Calculated properties

At the ωB97X-D3(BJ) level, the reactant complex of the gas-phase abstraction Ni(dmap)2 + OH → Ni(CH3N(CH3)CHCH(CH3)O)(dmap) + H2O (doublet; dmap: 1-dimethylamino-2-propoxide) shows an entropy at 298 K and 1 bar relative to the separated reactants of -147.9 J/(mol K), a Ni-O distance (additional bond between the two reactants) of 1.95 Å, a Ni-O Mayer bond order (additional bond between the two reactants) of 0.78, a total Hirshfeld charge on the first reactant's atoms of 0.31 e and a net spin population on the first reactant's atoms of 0.76. At the ωB97X-D3(BJ) level, the product complex of the gas-phase reaction MoO2Br2 + Si(OSiH3)3 → MoO2Br + SiBr(OSiH3)3 (doublet; second reactant: a molecular model of an E′ centre, which is a threefold Si with an unpaired electron; surface modeled: silica) shows an entropy at 298 K and 1 bar relative to the separated reactants of -224.9 J/(mol K), a Mo-O distance (additional bond between the two reactants) of 2.33 Å, a Mo-O Mayer bond order (additional bond between the two reactants) of 0.17, a total Hirshfeld charge on the first reactant's atoms of -0.21 e and a net spin population on the first reactant's atoms of 0.94. At the ωB97X-D3(BJ) level, the product complex of the gas-phase ligand exchange Cu(iPr-amd) + Al(CH3)2Cl → CuCl + Al(iPr-amd)(CH3)2 (singlet; iPr-amd: N,N'-diisopropylacetamidinate) shows an entropy at 298 K and 1 bar relative to the separated reactants of -206.8 J/(mol K), a Cu-Al distance (additional bond between the two reactants) of 2.58 Å, a Cu-Al Mayer bond order (additional bond between the two reactants) of 0.20, a Cu-C distance (additional bond between the two reactants) of 2.06 Å, a Cu-C Mayer bond order (additional bond between the two reactants) of 0.54 and a Cu-H distance (additional bond between the two reactants) of 1.93 Å. At the ωB97X-D3(BJ) level, the AlF2···HF complex in the exit channel of the gas-phase abstraction reaction between AlF3 and atomic hydrogen (doublet spin state) shows an entropy at 298 K and 1 bar relative to the separated reactants of -66.9 J/(mol K), a total Hirshfeld charge on the first reactant's atoms of -0.24 e and a net spin population on the first reactant's atoms of 0.99. According to ωB97X-D3(BJ), an intermediate of the gas-phase reaction Si(CH3)2(N(CH3)2)2 + Si(NH2)4 → Si(CH3)2(NH2)(N(CH3)2) + Si(NH2)3(N(CH3)2) (singlet, with both the old and the new bonds; second reactant: a molecular model of an amino group; surface modeled: silicon nitride) has an entropy at 298 K and 1 bar relative to the separated reactants of -225.8 J/(mol K) and a total Hirshfeld charge on the first reactant's atoms of 0.07 e. At the ωB97X-D3(BJ) level, the product complex of the gas-phase reaction Hf(CH3O)3Cp + SiF(OH)(OSiH3)2 → Hf(OSiF(OSiH3)2)(CH3O)2Cp + CH3OH (singlet; second reactant: a molecular model of a silanol beside a fluoride; surface modeled: silica) shows an entropy at 298 K and 1 bar relative to the separated reactants of -264.7 J/(mol K) and a total Hirshfeld charge on the first reactant's atoms of 0.26 e. According to ωB97X-D3(BJ), the reactant complex of the gas-phase reaction Al(CH3CH(CH3)O)(CH3)2 + SiH(NH2)3 → AlH(CH3CH(CH3)O)(CH3) + Si(CH3)(NH2)3 (singlet; second reactant: a molecular model of a hydride on nitride; surface modeled: silicon nitride) has an entropy at 298 K and 1 bar relative to the separated reactants of -201.4 J/(mol K), a Al-N distance (additional bond between the two reactants) of 2.03 Å, a Al-N Mayer bond order (additional bond between the two reactants) of 0.55 and a total Hirshfeld charge on the first reactant's atoms of -0.25 e. At the ωB97X-D3(BJ) (ωB97X-V for some structures) level, an intermediate of the gas-phase ligand exchange WOCl4 + Al(N(CH3)2)3 → WO(N(CH3)2)Cl3 + Al(N(CH3)2)2Cl (singlet, with both the old and the new bonds) shows an entropy at 298 K and 1 bar relative to the separated reactants of -195.5 J/(mol K). At the ωB97X-D3(BJ) level, the product complex of the gas-phase silylation Cu(dmap)2 + SiH4 → Cu(SiH3)(dmap) + Hdmap (doublet; Hdmap: 1-dimethylamino-2-propanol, dmap: 1-dimethylamino-2-propoxide) shows an entropy at 298 K and 1 bar relative to the separated reactants of -138.4 J/(mol K), a total Hirshfeld charge on the first reactant's atoms of 0.19 e and a net spin population on the first reactant's atoms of 0.84. According to ωB97X-D3(BJ), the product complex of the gas-phase protolysis Cu(iPr-amd) + HCOOH → Cu(HCOO) + HiPr-amd (singlet; HiPr-amd: N,N'-diisopropylacetamidine, iPr-amd: N,N'-diisopropylacetamidinate) has an entropy at 298 K and 1 bar relative to the separated reactants of -179.0 J/(mol K) and a total Hirshfeld charge on the first reactant's atoms of 0.39 e. According to ωB97X-D3(BJ), the reactant complex of the gas-phase reaction MoH2Cp2 + HOSiH2OSiH2OH → MoH(OSiH2OSiH2OH)Cp2 + H2 (singlet; second reactant: a molecular model of a pair of neighbouring silanols; surface modeled: silica) has an entropy at 298 K and 1 bar relative to the separated reactants of -184.5 J/(mol K) and a total Hirshfeld charge on the first reactant's atoms of 0.20 e. At the ωB97X-D3(BJ) level, an intermediate of the gas-phase ligand exchange Ru(Me-amd)2(CO)2 + BH3 → RuH(Me-amd)(CO)2 + BH2N(C(CH3)(NCH3))(CH3) (singlet, with both the old and the new bonds; Me-amd: N,N'-dimethylacetamidinate) shows an entropy at 298 K and 1 bar relative to the separated reactants of -187.3 J/(mol K), a Ru-B distance (additional bond between the two reactants) of 2.49 Å, a Ru-B Mayer bond order (additional bond between the two reactants) of 0.28 and a total Hirshfeld charge on the first reactant's atoms of 0.28 e. At the ωB97X-D3(BJ) level, the reactant complex of the gas-phase reaction Al(CH3CH(CH3)O)(CH3)2 + cyclo[NHSiH2NHSiH2] → Al(NHSiH2NHSiH2OCH(CH3)2)(CH3)2 (singlet; second reactant: a molecular model of a silazane ring of two Si; surface modeled: silicon nitride) (remark: a structure keeps a stray imaginary mode) shows an entropy at 298 K and 1 bar relative to the separated reactants of -197.1 J/(mol K). At the ωB97X-D3(BJ) level, a gas-phase oxidative-addition intermediate (reactants Ni(PF3)3 + H2, product NiH2(PF3)3) (singlet state, old and new bonds both present) shows an entropy at 298 K and 1 bar relative to the separated reactants of -95.1 J/(mol K) and a total Hirshfeld charge on the first reactant's atoms of -0.08 e. According to ωB97X-D3(BJ), the reactant complex of the gas-phase ligand exchange Rh(cod)Cp + AlCl3 → Rh(cod)Cl + AlCpCl2 (singlet; cod: 1,5-cyclooctadiene) has an entropy at 298 K and 1 bar relative to the separated reactants of -177.0 J/(mol K) and a total Hirshfeld charge on the first reactant's atoms of 0.38 e. According to ωB97X-D3(BJ), the reactant complex of the gas-phase protolysis Rh(C2H4)2(acac) + HCOOH → Rh(C2H4)2(HCOO) + Hacac (singlet; Hacac: acetylacetone (enol), acac: acetylacetonate) has an entropy at 298 K and 1 bar relative to the separated reactants of -153.1 J/(mol K) and a total Hirshfeld charge on the first reactant's atoms of 0.09 e.